Within vdW-DF-cx, triclinic BiSb₃P₄O₄ in P1, #1 (remark: doubtful) is found to have an electron effective mass of 0.32 mₑ.
orthorhombic ZnMg₄Ag in Cmmm, #65 was studied in MS2, where its electronic DOS in a window of about ±0.4 eV centered on the Fermi energy equals 0.330 states/eV per atom.